## WMo2ReS8, sheet, -1% uniaxial strain along a shortest lattice vector
r²SCAN results
work function φ: 4.20 eV

## silver monofluoride, nanosheet
GGA-PBEsol results
work function φ: 7.40 eV

## CrAsS4, nanosheet
GGA-PBEsol results
work function φ: 5.81 eV

## copper dichloride, nanosheet, +2.4% uniaxial strain in its plane, at right angles to a shortest lattice vector
LDA results
remark: doubtful
work function φ: 6.75 eV

## ordered W0.5Mo0.5Te2, nanosheet
GGA-PBEsol results
work function φ: 4.47 eV

## HfZrTaS6 (hafnium zirconium tantalum sulfide), nanosheet
r2SCAN+rVV10 results
remark: doubtful
work function φ: 5.29 eV

## TaMoS2Se2, sheet
GGA-PBEsol results
remark: doubtful
work function φ: 5.86 eV

## Ti2MoS6 (titanium molybdenum sulfide), nanosheet
r²SCAN results
work function φ: 6.08 eV

## chromium diselenide, nanosheet
LDA results
remark: not the ground state
work function φ: 5.35 eV

## Mo3S4Se2, nanosheet
GGA-PBEsol results
work function φ: 5.21 eV

## ordered GeS1.5Te0.5, nanosheet, -0.8% biaxial strain in its plane
LDA results
remark: doubtful
work function φ: 5.36 eV

## GeSeTe, nanosheet, +1% biaxial strain in its plane
GGA-PBEsol results
remark: doubtful
work function φ: 5.20 eV

## NbMoTe4 (niobium molybdenum telluride), nanosheet
GGA-PBEsol results
work function φ: 5.05 eV

## Re2MoS6 (rhenium molybdenum sulfide), nanosheet
SCAN results
work function φ: 4.25 eV

## ReMoS4 (rhenium molybdenum sulfide), nanosheet
GGA-PBEsol results
work function φ: 4.44 eV

## ordered TiSe0.75Te1.25, nanosheet, on the lattice of Zr4Se3Te5
LDA results
remark: doubtful
work function φ: 5.26 eV

## NbS2, sheet
MS2 results
work function φ: 5.41 eV

## WReSeS3, nanosheet
r²SCAN results
remark: doubtful
work function φ: 4.25 eV

## Si5P, nanosheet, on the lattice of As5P
GGA-PBEsol results
remark: doubtful
work function φ: 4.47 eV

## PdNb2Se6 (palladium niobium selenide), nanosheet, on the lattice of PdNb2S6
r2SCAN+rVV10 results
work function φ: 5.25 eV

## tantalum disulphide, nanosheet, -1.2% uniaxial strain in its plane, at right angles to a shortest lattice vector
WC results
work function φ: 6.04 eV

## NbMoS4, sheet, +2% biaxial strain in its plane
GGA-PBEsol results
work function φ: 6.09 eV

## FeCoPI, nanosheet, +1% biaxial strain in its plane
LDA results
remark: doubtful
work function φ: 3.26 eV

## zirconium silicon telluride, nanosheet, +3% uniaxial strain along a shortest lattice vector
LDA results
work function φ: 4.97 eV

## CrSbS4, nanosheet
GGA-PBEsol results
remark: not the ground state
work function φ: 6.06 eV

## cobalt diiodide, nanosheet
r²SCAN results
work function φ: 5.98 eV

## VPtSe2Te2, nanosheet
r²SCAN results
remark: doubtful
work function φ: 4.59 eV

## WReSe4 (tungsten rhenium selenide), nanosheet
GGA-PBEsol results
work function φ: 4.31 eV

## AgSbGa2S5, nanosheet, +2% biaxial strain in its plane
MS2 results
remark: doubtful: the k-mesh, or the interpolation on it, may be too coarse
work function φ: 4.02 eV

## CrBiS4, sheet
rev-vdW-DF2 results
work function φ: 6.35 eV

## SnMoTe4 (tin molybdenum telluride), nanosheet
GGA-PBEsol results
remark: doubtful
work function φ: 4.36 eV

## ordered Sn0.5Ge0.5Te2, nanosheet
vdW-DF-cx results
work function φ: 5.11 eV